We ran ωB97M-V//ωB97X-D3(BJ) on the gas-phase exchange Mo(CH2CHCH2)Cp(CO)2 + TiCl4 = MoCpCl(CO)2 + Ti(CH2CHCH2)Cl3 (remark: not checked against measurements) and found that its H(products) − H(reactants) at 298 K is 134.5 kJ mol⁻¹, its ΔG_rxn (100 °C, 1 bar) is 117.0 kJ mol⁻¹, its ΔG_rxn (200 °C, 1 bar) is 112.8 kJ mol⁻¹, its ΔG_rxn (300 °C, 1 bar) is 108.6 kJ mol⁻¹ and its ΔG_rxn (400 °C, 1 bar) is 104.4 kJ mol⁻¹.
We ran r²SCAN on HSE06 geometries on Si on Hf's site next to Si on Hf's site in HfSiO4 (I41/amd) (charge +2, spin 1, about C1 symmetry, nucleus: O with 1 Si at 1.59 Å and 1 Hf at 2.08 Å, 3.07 Å from the atom with the most spin) (remark: in a test radical the isotropic part was over 25% off the all-electron value) and found that its isotropic part of the ¹⁷O hyperfine tensor is -14.5 MHz and its anisotropic ¹⁷O hyperfine coupling constant b (A∥ = a + 2b) is -2.50 MHz.
When an N atom (in C8H26HfN4; bonded to H, 2 C and Hf; donating an H bond to O) of reacted Hf(NMe2)4 (turned into C8H26HfN4 (with H2 from the slab, on O)) on hydroxylated (001) face of monoclinic-phase ZrO2 bearing 7.5 bridging OH groups per square nanometer (at a coverage of 0.93/nm²) is calculated with PBEsol ΔSCF on r²SCAN+rVV10 geometries (remark: its lab check passed, but had no case like this; other products may be lower), the E_B(N 1s) (adsorbate-free surface E_vac = 0, calibrated to one experimental line) is 404.56 eV.
When the 96 O atoms in amorphous In-Zn oxide (In:Zn = 2:1) (defect-free, quenched sample 8) is calculated with LAK on r²SCAN geometries (remark: such values missed their lab check; a learned potential made the glass), the average magnitude of the ¹⁷O quadrupole coupling constant C_Q over all O atoms is 2.63 MHz, the average magnitude of C_Q(¹⁷O) for the 23 O atoms bonded to 3 metals is 4.12 MHz and the average magnitude of C_Q(¹⁷O) for the 73 O atoms bonded to 4 metals is 2.16 MHz.
When an ordered monolayer of the phosphonic acid C11H25O4P (R-PO(OH)2 → RPO3H* + H*, R = 11-hydroxyundecyl, H* on a surface anion) on bare rutile TiO2(110) is calculated with rev-vdW-DF2 (remark: this kind of calculation missed its lab check; sensitive to the slab's thickness; at one density or more, not every molecule is bonded to the surface; at one density or more, protons moved, so the layer isn't quite the equation's product), the packing density with the lowest energy per molecule among 2.61, 3.49 and 5.23 is 2.61 molecules/nm².
We ran HSE06 at r²SCAN's lattice on a complex of a B atom occupying a Mg lattice site and a Ga atom occupying a Mg lattice site in MgO (Fm-3m) (Cs-symmetric defect, net charge 0) and found that its mean B–O distance (defect B to 2 O neighbours) is 1.377 angstrom.
We ran RPBE ΔSCF on r²SCAN+rVV10 geometries on a surface Cu atom (bonded to 9 Cu, and to N and Co of the adsorbate; 0.1 Å below the adsorbate-free surface's top heavy atom) beside intact adsorbed Co(CO)3(NO) on bare Cu(111) (coverage 1.14 per nm²) (remark: its lab check passed, but had no case like this) and found that its Cu 2p3/2 core-level binding energy (CLBE, Fermi-level reference, aligned to one measured peak) is 932.98 eV and its Cu 2p3/2 core-level shift with respect to the substrate line is 0.17 eV.
We ran r²SCAN+rVV10 on the etch reaction Ni(s) + CO(g) → Ni(CO)(g) of elemental Ni in bulk form (Fm-3m) (remark: not checked against measurements) and found that its overall reaction energy per removed atom is 2.71 eV.
When the reaction O-H* + O-Ga(NMe2)2* → (O)2Ga(NMe2)* + HNMe2 (later ligand exchange; following O-H* + Ga(NMe2)3 → O-Ga(NMe2)2* + HNMe2; the grafted Ga is bonded to one O and one OH of the surface) on amorphous SiO2 with 4.1 OH per nm² (1.45 nm² cell) is calculated with HSE06-D3(BJ)//r²SCAN+rVV10 with a ωB97M-V cluster correction (remark: r2SCAN+rVV10 missed its lab check on barriers; one patch of a glass that a learned potential made; the path ends above the lowest product, and the step's own rise may be far lower; the starting surface has a lower form), the overall kinetic barrier (largest E_later − E_earlier over all pairs of states, counting desorption) is 2.38 eV.
We ran DFT (r2SCAN) on cleavage through a sheet of F on Si sites in the (001) plane of MoSi2 (I4/mmm) (C11b structure, 2.44 F per nm² or 1 per 4 primitive cells of the plane, neutral cell, cut between atomic planes 1.33 Å apart, with Si outermost on both sides) and found that its cohesive stress at a rigid separation of 2.2 Å is 3.97 GPa.
We ran DFT (r2SCAN) on a complex of a C atom occupying an O lattice site and a S atom occupying an O lattice site in m-HfO2 (charge state +2, at the O site coordinated by 3 Hf at 2.04–2.14 Å) (remark: such values missed their lab check) and found that its ΔE_B(O 1s) w.r.t. perfect bulk (initial-state approx., 1 atom, 2.0 Å from defect center) is 2.12 eV, its ΔE_B(O 1s) w.r.t. perfect bulk (initial-state approx., 1 atom, 2.7 Å from defect center) is 0.32 eV, its ΔE_B(O 1s) w.r.t. perfect bulk (initial-state approx., 1 atom, 3.0 Å from defect center) is 0.66 eV, its ΔE_B(O 1s) w.r.t. perfect bulk (initial-state approx., 1 atom, 3.1 Å from defect center) is 0.20 eV, its initial-state ΔE_B(O 1s), defective minus perfect crystal, for a single atom 3.3 Å from the defect centre (lower signed value of 2 site types there) is 0.22 eV and its O 1s BE(defective) − BE(pristine), initial state only, single atom, higher-valued of 2 kinds of site at 3.3 Å from the defect centre is 0.63 eV.
We ran r²SCAN on HSE06 geometries on a Ca atom occupying a Si lattice site in 4H-SiC (4H polytype, charge +1, spin 3/2, on the quasi-cubic site of Si, about Cs symmetry, nucleus: C with 3 Si at 1.83 to 1.85 Å and 1 Ca at 2.24 Å, 3.65 Å from the atom with the most spin, mean of 2 alike) (remark: a state with opposed spins is lower; the ground state is unsure; in a test radical the isotropic part was over 25% off the all-electron value) and found that its isotropic ¹³C hyperfine coupling constant is 19.9 MHz and its axial component b of the carbon-13 hyperfine tensor (A∥ = a + 2b) is 13.6 MHz.